Computed values

Q: What does rev-vdW-DF2 give for an ordered monolayer of the thiol C6H5F9S (R-SH → RS* + H*, R = 1H,1H,2H,2H-perfluorohexyl, H* on a surface anion) on bare wurtzite ZnO(10-10) (2.98 molecules per nm², 1 per cell) (remark: not checked against measurements)?
A: The average reaction energy per adsorbate (uncoated surface and gas as reference, negative = favourable) is -2.32 eV and the monolayer formation energy per unit area from the uncoated surface and the gas (negative if favourable) is -6.9 eV/nm².

Q: What does PBE0-D3(BJ)//ωB97X-D3(BJ) give for the gas-phase dissociative ionization e⁻ + NbCl5(NMe3) → NbCl4(NMe3) + Cl⁺ + 2 e⁻ (remark: not checked against measurements)?
A: The reaction threshold energy from thermochemistry at 0 K is 15.69 eV.

Q: What does PBEsol on HSE06 geometries give for a missing Sn atom adjacent to a Nb atom occupying a Sn lattice site in tetragonal rutile SnO₂ (charge -2, spin 1/2, about C1 symmetry, nucleus: Sn with 6 O at 2.02 to 2.07 Å, 2.06 Å from the atom with the most spin)?
A: The site spin magnetisation (Voronoi-cell integration) is -0.006 electrons.

Task: estimate the HSE06-D3(BJ)//r2SCAN+rVV10 result for the reaction O-Cr(acac)2* + H2O → O-Cr(OH)(acac)* + Hacac (co-reactant's ligand exchange; following O-H* + Cr(acac)3 → O-Cr(acac)2* + Hacac; the grafted Cr is bonded to one O and one OH of the surface) on α-cristobalite SiO2(101) with 4.9 single silanols per nm² (1.63 nm² cell) (remark: not checked against measurements).
Answer: adsorption energy before reaction (negative if bound) -0.82 eV, reaction energy after desorption of the gaseous product, relative to the separated reactants 1.98 eV, ΔE_rxn from the separated reactants to the separated products, at the most favourable site found 1.48 eV, E_rxn with the gaseous product still adsorbed, relative to the separated reactants 0.29 eV and energy of desorption of the gaseous product 1.70 eV

Task: estimate the r²SCAN result for a vanadium atom occupying an Y lattice site in rhombohedral YOF.
Answer: V local moment for q = +1 (PAW sphere) 0.96 Bohr magnetons, V local moment for q = 0 (PAW sphere) 1.86 Bohr magnetons, V local moment for q = -1 (PAW sphere) 2.62 Bohr magnetons, V local moment for q = -2 (PAW sphere) 2.91 Bohr magnetons and V local moment for q = -3 (PAW sphere) 2.62 Bohr magnetons

Q: What does r²SCAN give for interstitial H in amorphous In2O3 (in cells of 150 atoms) (independent structural model 2 with 150 atoms) (remark: a learned potential made the glass; not checked against measurements)?
A: The average site energy over all O sites, referenced to the lowest-energy configuration found, q = +1 is 1.03 eV and the standard deviation of the energy distribution over all O sites, +1 charge state is 0.43 eV.

Q: What does RPBE//r2SCAN+rVV10 give for the reaction TiCl3* → TiCl2* + Cl* (further dissociation; following TiCl4 → TiCl3* + Cl*; the grafted Ti is bonded to one N of the surface) on bare TiN(100) (1.16 nm² cell) (remark: not checked against measurements)?
A: The activation energy Ea is 1.09 eV and the backward reaction barrier is 0.22 eV.

Q: What does r2SCAN-D4/SMD//B3LYP-D4 with 12 explicit outer waters give for [TiO(H₂O)₅]²⁺(aq) + C₆H₅NO₂(aq) ⇌ [TiO(C₆H₅NO₂)(H₂O)₄]²⁺(aq) + H₂O (ligand, in any protonation state: picolinate) (remark: not checked against measurements, and ωB97M-V/SMD's mean absolute error on binding constants is 2.5 log units)?
A: The log K value for the reaction at 25 °C is 2.4.

Task: estimate the ωB97M-V//PBE0-D3(BJ) result for the gas-phase reaction AlMeCl2(OH2) → AlMeCl2 + H2O (remark: this method missed its lab check).
Answer: free energy change ΔG for the reaction at 500 K, 1 bar 25 kJ mol⁻¹ and free energy change ΔG for the reaction at 700 K, 1 bar -3 kJ mol⁻¹

Q: What does r²SCAN give for a native N interstitial adjacent to the H interstitial in wurtzite AlN (charge +1, C1 symmetry, local vibrational mode: the 4th highest of 4, a bend or wag of H across its bond to N)?
A: The harmonic wavenumber is 1074 1/cm and the harmonic wavenumber after ¹⁴N → ¹⁵N isotopic substitution at the defect N atom is 1072 1/cm.

Q: What does PBEsol on HSE06 geometries give for the H interstitial adjacent to an O atom occupying a P lattice site in cubic GaP (charge +1, spin 1/2, about Cs symmetry, nucleus: P with 4 Ga at 2.33 to 2.36 Å, 2.33 Å from the atom with the most spin, mean of 2 alike) (remark: this charge is never the stable one)?
A: The site spin magnetisation (Voronoi-cell integration) is 0.049 electrons.

Q: What does r2SCAN+rVV10 give for a free-standing (010) slab of polar orthorhombic (Pca21) ZrO₂ with 6 cation layers (2 Y_Zr (2nd cation layer) + 1 V_O per 2×1 cell, cell area 54 Å², clean slab, polar axis ∥ [001]) (remark: not checked against measurements; the doped film is only metastable)?
A: The average bond-vector distortion on doping, cation layer 1 counted from the dopant side is 0.27 Å, the average bond-vector distortion on doping, cation layer 2 counted from the dopant side is 0.60 Å, the average bond-vector distortion on doping, cation layer 3 counted from the dopant side is 0.40 Å, the average bond-vector distortion on doping, cation layer 4 counted from the dopant side is 0.11 Å, the average bond-vector distortion on doping, cation layer 5 counted from the dopant side is 0.04 Å and the average bond-vector distortion on doping, cation layer 6 counted from the dopant side is 0.02 Å.

Q: What does r²SCAN give for CoAl (space group Pm-3m) (in shear on (123) along [11-1], other stresses relaxed) (remark: not checked against measurements; run without spin, though a magnetic state lies lower at the highest stress)?
A: The critical engineering shear strain at the stress peak is 24.5 %.

Task: estimate the harmonic transition-state theory on optB88-vdW//rev-vdW-DF2 result for Ru(CH₃CH(CH₂)CH₃)Cl₃(ad) → RuCl₃(ad) + CH₃CH(CH₂)CH₃(ad) on RuAl(110) (Al/Ru termination) (remark: the same calculation in rev-vdW-DF2 missed its lab check on barriers).
Answer: log10 k_fwd (s⁻¹) at 200 °C 6.1, log10 k_fwd (s⁻¹) at 300 °C 7.5, log10 k_fwd (s⁻¹) at 400 °C 8.5 and lg(k_rev/s⁻¹) at 300 °C, site-normalised, unit coverages 11.1

Q: What does r2SCAN + T-matrix and Boltzmann transport give for Na at a substitutional site in diamond-cubic Ge (q = -3, Na relaxed into a vacancy–Na_i-like complex, phonon–electron scattering omitted, n_def = 1 × 10^20 cm^-3) (remark: this method missed its lab check on dopants that give free carriers; rough, as an atom is too loosely held to be harmonic)?
A: The lattice thermal conductivity at 300 K with defect scattering from the mass difference only is 53.7 W/mK and the lattice thermal conductivity at 300 K with defect scattering from force-constant changes only is 23.6 W/mK.

Task: estimate the r²SCAN result for the K interstitial in C1 N4 Si2 (space group Aea2).
Answer: Bader charge of the K atom in charge state +1 0.85 e

Q: What does HSE06 ΔSCF give for a Hf atom (bonded to 6 O at 1.95 to 2.40 Å and 1 F at 2.43 Å; bonded to the added F; 2.2 Å into the amorphous HfO2 from the interface) at a Ge dangling bond (backed by three Ge) with added F (charge 0; at the interface) in a stack of HfO₂ film on the Ge(001) substrate (remark: atoms' shifts narrowly missed their lab check; one small model of the interface; the frozen core made Hf's shifts 21% too large in test molecules)?
A: The Hf 4f BE shift vs. the same atom without the defect is 0.16 eV.

Task: estimate the r2SCAN ΔSCF on r2SCAN+rVV10 geometries result for a B atom (bonded to 3 C, and to O of the surface) of intact adsorbed BMe3 on clean α-Al₂O₃(0001) slab (surface concentration Γ = 0.73 nm⁻²) (remark: not checked against measurements).
Answer: core-level B 1s binding-energy shift (relative to B bonded to 3 C in gaseous BMe3) -0.80 eV, initial-state part of the B 1s shift (relative to B bonded to 3 C in gaseous BMe3) 0.88 eV and final-state (screening) part of the B 1s shift (relative to B bonded to 3 C in gaseous BMe3) -1.68 eV

Q: What does r2SCAN-D4/SMD//B3LYP-D4 give for H₃PO₄-mediated Si–N bond hydrolysis in Si(NH₂)₃–NHBH₂ (SiBN cluster model) in water (3 added explicit waters, c(etchant) = 1 mol/L, along the associative path) (remark: this method missed its lab check; in ωB97M-V/SMD it lies below a neighboring minimum, so is no barrier from that side)?
A: The TS3 free energy referenced to the free reactants (H transfer, 25 °C) is -74.1 kJ mol⁻¹.

Task: estimate the r2SCAN+rVV10//rev-vdW-DF2 result for SiH₃SiHSiH₃ adsorbed on Si-terminated NbSi₂(101̄2) precovered with 16.3 F per nm² (in-plane cell area 1.53 nm²) (remark: the same calculation in rev-vdW-DF2 missed its lab check on clean surfaces; the surface itself rearranges; the layer rearranges into a lower form than its reference; the layer has a lower arrangement that the search missed; may include a further rebuilding of the surface).
Answer: formation energy ΔEf with respect to gaseous SiH₄ and H₂ -0.25 eV

Task: estimate the r2SCAN-D4/SMD//B3LYP-D4 result for the aqueous oxidation of the Ge-H bond of Ge(GeH3)3-H (a cluster model of germanium) by H2O2 with F⁻ (3 further explicit waters, etchant at 1 mol/L, its parts already together, one-step oxidation) (remark: this method missed its lab check; B3LYP-D4 and ωB97M-V disagree, so the saddle may be misplaced; ωB97M-V's barriers for Ge and SiGe are far above those from measured etch rates).
Answer: Gibbs free energy barrier at 25 °C (largest rise from the reactants or any preceding minimum) 87.6 kJ mol⁻¹ and log10 of the Eyring rate constant per bond (s⁻¹) at 25 °C and 1 M preassociated etchant -2.6

Task: estimate the transition-state theory on r2SCAN+rVV10 result for the reaction CCl4(g) → CCl3* + Cl* (dissociative adsorption; CCl3 goes to the As atom and Cl to the Ga atom) at the two atoms of one dimer (bare Ga and bare As) on clean GaAs(001)-c(4×4)α surface (central dimer of the block, 1.28 nm² surface cell) (remark: this method missed its lab check on barriers).
Answer: log10 r (r in s⁻¹ per free site), from the gas phase at 1 Torr and 400 °C 3.7, log10 r (r in s⁻¹ per free site), from the gas phase at 1 Torr and 550 °C 3.5, log10 r (r in s⁻¹ per free site), from the gas phase at 1 Torr and 700 °C 3.4, base-10 logarithm of the rate constant (s⁻¹) at 400 °C, with the adsorbed state as the initial state 10.2, base-10 logarithm of the rate constant (s⁻¹) at 550 °C, with the adsorbed state as the initial state 10.7 and base-10 logarithm of the rate constant (s⁻¹) at 700 °C, with the adsorbed state as the initial state 11.0

Q: What does HSE give for the B interstitial in alpha-quartz GeO₂ (remark: a lower state may be missing; not converged with the cell's size; the host's gap may be too narrow; this method missed its lab check)?
A: The (+/-) thermodynamic transition level below the conduction band edge is 0.48 eV.

Q: What does RPBE-D3//r2SCAN+rVV10 give for (2,4-dimethylpentadienyl)(ethylcyclopentadienyl)ruthenium adsorbed on bare α-MoO3(010) (associative (non-dissociative) adsorption at 0.77 nm⁻²) (remark: not checked against measurements; the gap nearly closes, so it's sensitive to the cell and method)?
A: The adsorption energy (negative if bound) is -1.02 eV.

Q: What does r2SCAN molecular dynamics give for a recoiling Al atom in Al1 As1 (space group F4̄3m) (primary knock-on atom with 4 bonds to arsenic, 0 K simulation cell of 144 atoms, launched roughly 3° off [100] and 53° from head-on toward a bonded neighbor, launch line passing 1.8 Å from the arsenic atom 4.3 Å ahead) (remark: not checked against measurements; from the kinematics of one head-on collision with a free atom)?
A: The minimum incident H ion energy to transfer the threshold displacement energy (any surviving defect) is 171 eV, the minimum incident He ion energy to transfer the threshold displacement energy (any surviving defect) is 52.7 eV, the minimum incident B ion energy to transfer the threshold displacement energy (any surviving defect) is 29.0 eV, the minimum incident F ion energy to transfer the threshold displacement energy (any surviving defect) is 24.4 eV, the minimum incident Ar ion energy to transfer the threshold displacement energy (any surviving defect) is 24.6 eV and the minimum incident As ion energy to transfer the threshold displacement energy (any surviving defect) is 30.4 eV.

Q: What does r²SCAN give for an In atom (bonded to 5 O; 2.91 Å from the defect) at interstitial H (charge +1; as a hydroxyl; nearest metals Zn at 2.3 Å, Zn at 2.4 Å, Zn at 2.8 Å, Zn at 2.9 Å and In at 2.9 Å) in a-In–Ga–Zn–O with cation ratio In:Ga:Zn = 1:3:6 (remark: not checked against measurements; a learned potential made the glass; without the cell's charged background, about 0.2 eV higher per unit of positive charge; with the core hole its sign may differ)?
A: The In 1s binding energy shift without final-state effects, relative to the In average in the defect-free film is -0.17 eV and the In 1s BE shift (initial state only, same atom, defective minus pristine) is 0.13 eV.

Task: estimate the HSE result for a Zn atom occupying a Hf lattice site in ordered Hf₀.₅Zr₀.₅O₂ (space group Pc) (polar orthorhombic phase, Hf and Zr in alternate (001) planes, charge -1, spin 1/2, about C1 symmetry, nucleus: O with 1 Zn at 2.09 Å, 1 Hf at 2.26 Å and 1 Zr at 2.28 Å, with the most spin) (remark: this charge is never the stable one).
Answer: atomic p spin population ρp (PAW sphere) 0.683 electrons

Task: estimate the PBEsol on r2SCAN geometries result for an extra Pd atom in amorphous W64B20N16 (relaxed from the largest voids, mean over sites) (remark: the same calculation in r2SCAN missed its lab check; a learned potential made the glass; other atoms move most in some hops; single hops understate the barrier to diffusion).
Answer: minimum single-hop barrier 1.64 eV and solution energy at the saddle point of the lowest-barrier hop, relative to bulk Pd 2.31 eV

Task: estimate the harmonic transition-state theory on optB88-vdW//rev-vdW-DF2 result for CH₃CN* → CH₂CN* + H* on the Ni/Si-terminated NiSi(010) surface (lattice parameters b < a < c) (remark: the same calculation in rev-vdW-DF2 missed its lab check on barriers).
Answer: log10 k_fwd (s⁻¹) at 200 °C 1.1, log10 k_fwd (s⁻¹) at 300 °C 3.0, log10 k_fwd (s⁻¹) at 400 °C 4.3, lg(k_rev/s⁻¹) at 300 °C, site-normalised, unit coverages 4.9 and log10 of the reactive sticking coefficient at 300 °C -0.1

Task: estimate the rev-vdW-DF2 result for CH₃F* → CH₃* + F* on Pt(111) (remark: not checked against measurements).
Answer: reaction energy for separately adsorbed reactants and products 0.06 eV

Task: estimate the r²SCAN result for a Zn atom (bonded to 5 O; 3.20 Å from the defect) at interstitial H (charge -1; as H on metal; nearest metals Zn at 1.7 Å, Zn at 1.8 Å, In at 2.9 Å, Zn at 3.0 Å and Zn at 3.2 Å) in amorphous indium-zinc oxide (1:2 In:Zn) (remark: not checked against measurements; a learned potential made the glass; usually not the lowest form at this charge; without the cell's charged background, about 0.2 eV higher per unit of positive charge; with the core hole its sign may differ).
Answer: Zn 1s binding energy shift without final-state effects, relative to the Zn average in the defect-free film -0.09 eV and Zn 1s BE shift (initial state only, same atom, defective minus pristine) -0.26 eV

Q: What does HSE06-D3(BJ)//r2SCAN+rVV10 give for the reaction Cd* + 2 F* + SiI4(g) → Cd vacancy + CdFI(g) + SiFI3(g) at a top Cd atom (originally bonded to 7 F) on CdF₂(111) surface (surface area of 1.50 nm² per cell) (remark: r2SCAN+rVV10 missed its lab check on which materials etch)?
A: The ΔE_rxn per atom removed (overall reaction) is 2.44 eV.